Q: What does scalar-relativistic CCSD(T) give for an isolated neutral Si–Ta atom pair (lowest state found, head-on (180° c.m. scattering), c.m. energies) (remark: not checked against measurements; lacks spin-orbit coupling, which matters here; less sure, as one determinant describes the pair poorly)?
A: The distance of closest approach (at 1 eV) is 1.777 Å, the distance of closest approach (at 3 eV) is 1.699 Å and the distance of closest approach (at 30 eV) is 1.306 Å.

Task: estimate the scalar-relativistic Hartree-Fock result for an isolated pair of neutral Rb and I atoms (lowest electronic state found, head-on collision, by centre-of-mass energy) (remark: not checked against measurements).
Answer: distance of closest approach (at 1000 eV) 0.700 Å and distance of closest approach (at 3000 eV) 0.4905 Å

Q: What does scalar-relativistic MP2 give for a homonuclear pair of neutral lanthanum atoms in isolation (lowest state found, head-on (180° c.m. scattering), c.m. energies) (remark: not checked against measurements; less sure, as one determinant describes the pair poorly)?
A: The distance of closest approach (at 100 eV) is 1.345 Å.

Q: What does scalar-relativistic PBE0 give for an isolated pair of neutral Ne and Ru atoms (lowest electronic state found, head-on collision, by centre-of-mass energy) (remark: not checked against measurements)?
A: The distance of closest approach (at 1000 eV) is 0.4788 Å and the distance of closest approach (at 3000 eV) is 0.3132 Å.

Q: What does scalar-relativistic LDA give for an isolated pair of neutral Mg and Au atoms (lowest electronic state found, head-on collision, by centre-of-mass energy) (remark: not checked against measurements)?
A: The distance of closest approach (at 1 eV) is 1.810 Å, the distance of closest approach (at 3 eV) is 1.711 Å, the distance of closest approach (at 10 eV) is 1.523 Å, the distance of closest approach (at 30 eV) is 1.297 Å, the distance of closest approach (at 100 eV) is 1.031 Å and the distance of closest approach (at 300 eV) is 0.787 Å.

Q: What does scalar-relativistic PBE0 give for an isolated neutral Ne–Ir atom pair (lowest state found, head-on (180° c.m. scattering), c.m. energies) (remark: not checked against measurements)?
A: The distance of closest approach (at 300 eV) is 0.732 Å, the distance of closest approach (at 1000 eV) is 0.520 Å and the distance of closest approach (at 3000 eV) is 0.3562 Å.

Task: estimate the scalar-relativistic LDA result for an isolated neutral Hf–Os atom pair (lowest state found, head-on (180° c.m. scattering), c.m. energies) (remark: not checked against measurements).
Answer: distance of closest approach (at 300 eV) 0.973 Å, distance of closest approach (at 1000 eV) 0.755 Å and distance of closest approach (at 3000 eV) 0.576 Å

Task: estimate the scalar-relativistic PBE0 result for an isolated pair of neutral Au and Tl atoms (lowest electronic state found, head-on collision, by centre-of-mass energy) (remark: not checked against measurements).
Answer: distance of closest approach (at 300 eV) 1.060 Å, distance of closest approach (at 1000 eV) 0.803 Å and distance of closest approach (at 3000 eV) 0.602 Å

Q: What does scalar-relativistic MP2 give for an isolated pair of neutral P and Cd atoms (lowest electronic state found, head-on collision, by centre-of-mass energy) (remark: not checked against measurements; less sure, as one determinant describes the pair poorly)?
A: The distance of closest approach (at 1000 eV) is 0.551 Å.

Q: What does scalar-relativistic ωB97M-V give for an isolated neutral Ca–Re atom pair (lowest state found, head-on (180° c.m. scattering), c.m. energies) (remark: not checked against measurements; lacks spin-orbit coupling, which matters here)?
A: The distance of closest approach (at 1 eV) is 2.223 Å, the distance of closest approach (at 3 eV) is 1.866 Å, the distance of closest approach (at 10 eV) is 1.585 Å, the distance of closest approach (at 30 eV) is 1.343 Å and the distance of closest approach (at 100 eV) is 1.074 Å.

Q: What does scalar-relativistic CCSD(T) give for an isolated neutral Cd–Bi atom pair (lowest state found, head-on (180° c.m. scattering), c.m. energies) (remark: not checked against measurements; lacks spin-orbit coupling, which matters here)?
A: The distance of closest approach (at 1 eV) is 2.399 Å, the distance of closest approach (at 3 eV) is 2.126 Å, the distance of closest approach (at 10 eV) is 1.840 Å, the distance of closest approach (at 30 eV) is 1.575 Å and the distance of closest approach (at 100 eV) is 1.290 Å.

Q: What does scalar-relativistic LDA give for an isolated neutral Kr–Tc atom pair (lowest state found, head-on (180° c.m. scattering), c.m. energies) (remark: not checked against measurements)?
A: The distance of closest approach (at 1 eV) is 2.184 Å, the distance of closest approach (at 3 eV) is 1.938 Å, the distance of closest approach (at 10 eV) is 1.680 Å, the distance of closest approach (at 30 eV) is 1.426 Å, the distance of closest approach (at 100 eV) is 1.143 Å and the distance of closest approach (at 300 eV) is 0.897 Å.

Q: What does scalar-relativistic MP2 give for an isolated neutral Li–Pd atom pair (lowest state found, head-on (180° c.m. scattering), c.m. energies) (remark: not checked against measurements)?
A: The distance of closest approach (at 1000 eV) is 0.3231 Å and the distance of closest approach (at 3000 eV) is 0.1903 Å.

Q: What does scalar-relativistic Hartree-Fock give for an isolated pair of neutral Cr and Cu atoms (lowest electronic state found, head-on collision, by centre-of-mass energy) (remark: not checked against measurements)?
A: The distance of closest approach (at 1 eV) is 2.093 Å, the distance of closest approach (at 3 eV) is 1.832 Å, the distance of closest approach (at 10 eV) is 1.520 Å, the distance of closest approach (at 30 eV) is 1.230 Å, the distance of closest approach (at 100 eV) is 0.949 Å and the distance of closest approach (at 300 eV) is 0.720 Å.

Task: estimate the scalar-relativistic ωB97M-V result for an isolated neutral Ca–Sn atom pair (lowest state found, head-on (180° c.m. scattering), c.m. energies) (remark: not checked against measurements).
Answer: distance of closest approach (at 1000 eV) 0.603 Å and distance of closest approach (at 3000 eV) 0.4105 Å

Q: What does scalar-relativistic MP2 give for an isolated neutral Sr–Bi atom pair (lowest state found, head-on (180° c.m. scattering), c.m. energies) (remark: not checked against measurements; lacks spin-orbit coupling, which matters here; less sure, as one determinant describes the pair poorly)?
A: The distance of closest approach (at 1 eV) is 2.499 Å.

Task: estimate the scalar-relativistic PBE0 result for an isolated neutral Li–Sr atom pair (lowest state found, head-on (180° c.m. scattering), c.m. energies) (remark: not checked against measurements).
Answer: distance of closest approach (at 1000 eV) 0.3024 Å and distance of closest approach (at 3000 eV) 0.1744 Å

Task: estimate the scalar-relativistic LDA result for an isolated neutral Hf–Ta atom pair (lowest state found, head-on (180° c.m. scattering), c.m. energies) (remark: not checked against measurements).
Answer: distance of closest approach (at 300 eV) 0.966 Å, distance of closest approach (at 1000 eV) 0.748 Å and distance of closest approach (at 3000 eV) 0.572 Å

Q: What does scalar-relativistic ωB97M-V give for an isolated pair of neutral Br and Sr atoms (lowest electronic state found, head-on collision, by centre-of-mass energy) (remark: not checked against measurements)?
A: The distance of closest approach (at 1 eV) is 2.033 Å, the distance of closest approach (at 3 eV) is 1.945 Å, the distance of closest approach (at 10 eV) is 1.754 Å, the distance of closest approach (at 30 eV) is 1.492 Å, the distance of closest approach (at 100 eV) is 1.158 Å and the distance of closest approach (at 300 eV) is 0.875 Å.

Q: What does scalar-relativistic LDA give for an isolated pair of neutral Zn and Zr atoms (lowest electronic state found, head-on collision, by centre-of-mass energy) (remark: not checked against measurements)?
A: The distance of closest approach (at 1000 eV) is 0.607 Å and the distance of closest approach (at 3000 eV) is 0.4267 Å.

Q: What does scalar-relativistic Hartree-Fock give for an isolated neutral Mn–Ge atom pair (lowest state found, head-on (180° c.m. scattering), c.m. energies) (remark: not checked against measurements)?
A: The distance of closest approach (at 1 eV) is 2.024 Å, the distance of closest approach (at 3 eV) is 1.865 Å, the distance of closest approach (at 10 eV) is 1.595 Å, the distance of closest approach (at 30 eV) is 1.301 Å, the distance of closest approach (at 100 eV) is 1.018 Å and the distance of closest approach (at 300 eV) is 0.773 Å.

Task: estimate the scalar-relativistic PBE0 result for an isolated pair of neutral Sc and Cr atoms (lowest electronic state found, head-on collision, by centre-of-mass energy) (remark: not checked against measurements).
Answer: distance of closest approach (at 1 eV) 1.714 Å, distance of closest approach (at 3 eV) 1.540 Å, distance of closest approach (at 10 eV) 1.348 Å, distance of closest approach (at 30 eV) 1.143 Å, distance of closest approach (at 100 eV) 0.901 Å and distance of closest approach (at 300 eV) 0.692 Å

Task: estimate the scalar-relativistic ωB97M-V result for an isolated neutral N–Sr atom pair (lowest state found, head-on (180° c.m. scattering), c.m. energies) (remark: not checked against measurements).
Answer: distance of closest approach (at 1000 eV) 0.4113 Å and distance of closest approach (at 3000 eV) 0.2634 Å

Task: estimate the scalar-relativistic LDA result for an isolated pair of neutral Zr and Ag atoms (lowest electronic state found, head-on collision, by centre-of-mass energy) (remark: not checked against measurements).
Answer: distance of closest approach (at 1 eV) 1.930 Å, distance of closest approach (at 3 eV) 1.831 Å, distance of closest approach (at 10 eV) 1.638 Å, distance of closest approach (at 30 eV) 1.413 Å, distance of closest approach (at 100 eV) 1.148 Å and distance of closest approach (at 300 eV) 0.916 Å